Calculated properties

Hf2ZrRh6Ga3 in Immm was studied in SG4, where its ΔEf equals -0.93 eV per atom.